Calculated properties

Within r2SCAN+rVV10, Rb5SmO4 in Pmmn is found to have an electron density of states mass of 0.46 m_e, an effective density of conduction states at 300 K of 7.9e+18 per cm³, a distance to the next conduction band of 1.49 eV, a hole mass of 3.8 m_e, a hole density of states mass of 3.7 m_e and an effective density of valence states at 300 K of 1.8e+20 per cm³.

Within r2SCAN+rVV10, the mercury bismuth arsenide HgBiAs in P3m1 is found to have a mean Bader charge (Hg) of -0.06 e, a mean Bader charge (Bi) of 0.51 e and a mean Bader charge (As) of -0.45 e.

Within DFT (r2SCAN), Y₄AgSeS₂ in P2/m is found to have a reflectance (450 nm) of 37 %, a reflectance (550 nm) of 47 %, a reflectance (633 nm) of 49 % and a reflectance (650 nm) of 50 %.

Within r2SCAN+U, Fr2K4Fe2O5 in C2/m is found to have a mean Bader charge (Fr) of 0.77 e, a mean Bader charge (K) of 0.80 e, a mean Bader charge (Fe) of 1.13 e and a mean Bader charge (O) of -1.40 e.

Ni6AlB2 in Immm was studied in DFT (r2SCAN), where its absorption of a small sphere in water (400 to 700 nm) equals 20 μm²/μm³ and its absorption of a small sphere in water (700 to 1350 nm) equals 4.7 μm²/μm³.

Within r2SCAN+rVV10, Fe₃Te₂Se in Cmm2 is found to have an electrons per atom (filled shells, Se 4p) of 4.7 and a band centre from the valence band top (filled shells, Se 4p) of -4.07 eV.

Within DFT (r2SCAN), Cr₆CN in P1̄ is found to have a resistivity times mean free path along worst axis of 154 ×10⁻¹⁶ Ω m².

Within DFT (r2SCAN), Eu₄N₂BrCl in P6̄m2 is found to have a formation energy of -1.70 eV per atom.